DFT results

| Formula | Symmetry | System | Theory | Remark | Result |
|---|---|---|---|---|---|
| cubic perovskite RbMgF3 | Pm-3m | - | r²SCAN | - | net spin moment 0.00 μB/atom |
| AsF5 | P6_3/mmc, hexagonal | - | optB86b-vdW | - | density ρ 3.16 g/cm^3 |
| Ba–S in Ga35In1N36 | - | - | VASP (HSE06 on PBE+U geometries) | - | defect energy level relative to the valence band maximum 1.278 eV; photoluminescence energy 1.38 eV; rate coefficient for radiative electron capture 0.290 10⁻¹³ cm³/s |
| La3PdAg2In3 | P-62m | - | GGA-PBEsol | - | density ρ 8.21 g/cm^3; D(E_F) 0.63 per eV per atom |
| NaPa4 | P4/nmm, tetragonal | (001) face | r²SCAN | - | vacuum work function 2.61 eV |
| NaLaTiO4 | P4/nmm, tetragonal | - | r²SCAN | - | formation energy from the elements -3.24 eV per atom |
| CoNiGa2Ge | P3m1, trigonal | - | GGA-PBE | - | atomic volume 14.1 Å3/atom |
| K4ZnBeO4 | I222, orthorhombic | - | r²SCAN | - | density ρ 3.20 g/cm^3; ΔE vs. competing phases 49 meV/atom; cohesive energy (E_coh) 3.70 eV per atom |
| rutile-type FeO2 | - | - | r²SCAN | - | net spin moment 0.00 μB/atom |
| Cs2AgSbCl6 double perovskite | - | H_i | r2SCAN+rVV10, against HSE06's band edges | - | donor ionisation energy (E_C − E_D) 1.34 eV; acceptor ionization energy 0.81 eV; deepest defect transition level, from the nearer of the VBM and CBM 0.81 eV |
| ThIrGe2 | Cmcm | - | r²SCAN | - | theoretical VBM–CBM gap 0.00 eV |
| crystal of Cu2O grown at anion share 1 and a temperature of 1100 °C, with sodium doping of 10^19.85 per cm³ | - | - | VASP (PBEsol) | - | acceptor ionization energy 0.145 eV |
| LiInMo2O8 | C2/c | - | r²SCAN | - | theoretical VBM–CBM gap 2.78 eV |
| NaZrAsCl | P4/mmm, tetragonal | - | r2SCAN+rVV10 | - | atomic volume 20.6 Å3/atom |
| crystal of WSe2 grown at anion share 0.8 and a temperature of 1100 °C, with niobium doping of 10^20.1 per cm³ | - | - | Our DFT code (r2SCAN) | - | log10 p (cm^-3) 20.10; acceptor ionization energy 0.0823 eV; log₁₀(solubility/cm⁻³) 21.03; thermodynamic supersaturation -0.576 eV |
| NaScPd2 | Fm-3m, cubic | - | GGA-PBE | - | theoretical VBM–CBM gap 0.00 eV |
| GaP grown in a hydrogen ambient (10^−2 bar, 1000 °C, anion share 0) with Mg at a doping level of 10^18.1 cm⁻³ and given a post-growth anneal at 500 °C | - | - | Our DFT code (r2SCAN) | in holes, at the solubility limit | log₁₀ of the upper limit on doping in cm⁻³ 18.78 |
| BeTiN2 | P-3m1, trigonal | (0001) face | band alignment in G0W0 (on r2SCAN's bands) | - | G0W0 ionization potential 8.46 eV; E_vac − E_CBM (G0W0, most stable face) 4.83 eV |
| CaPt3O4 | Pm-3n, cubic | - | r2SCAN+rVV10 | - | density ρ 11.83 g/cm^3; ΔE vs. competing phases 29 meV/atom; cohesive energy (E_coh) 5.27 eV per atom; D(E_F) 0.12 per eV per atom |
| HfNi2Si3 | I4/mmm, tetragonal | - | r²SCAN | - | atomic volume 13.8 Å3/atom |
| Ca2Pd3Ga | R-3m, rhombohedral | - | r²SCAN | - | formation energy from the elements -0.81 eV per atom |
| MgSnI4 | P2/c | - | r2SCAN+rVV10 | - | formation energy from the elements -0.86 eV per atom |
| CaMgGa2C6 | P6mm, hexagonal | - | r2SCAN, with faces that a learned potential relaxed and DFT didn't | - | formation energy of a 5 nm nanoparticle from MLIP-relaxed slabs (no DFT relaxation) 0.007 eV per atom |
| LiGa2TaO6 | R3, rhombohedral | - | r²SCAN | - | theoretical VBM–CBM gap 4.50 eV |
| V2CN | P63/mmc | - | r2SCAN+rVV10 | - | atomic volume 8.7 Å3/atom |
| LiSbClF5 | P1, triclinic | (101) face, against: InP | r2SCAN+rVV10 | - | E_vac − E_VBM (slab's XC functional) 9.43 eV; EA (slab functional) 5.22 eV |
| Ca26CuS27 | I4/mmm, tetragonal | - | r²SCAN | - | density ρ 2.65 g/cm^3; ΔE vs. competing phases 32 meV/atom; cohesive energy (E_coh) 4.90 eV per atom |
| BaNH | P4/nmm | - | r2SCAN+rVV10 | - | theoretical direct gap E_g^dir 1.58 eV |
| Tl2SrXeS2 | R-3m, rhombohedral | - | r2SCAN+rVV10 | - | atomic volume 34.7 Å3/atom |
| Na2Si2O5 | P2_1/c, monoclinic | - | DD-r2SCANH | - | theoretical VBM–CBM gap 9.12 eV |
| CaGa4 | C2/m, monoclinic | - | r²SCAN | - | density ρ 5.34 g/cm^3; ΔE vs. competing phases -27 meV/atom; cohesive energy (E_coh) 3.11 eV per atom; D(E_F) 0.15 per eV per atom |
| Ba2MnH7 | Imm2, orthorhombic | - | r²SCAN | - | formation energy from the elements -0.42 eV per atom |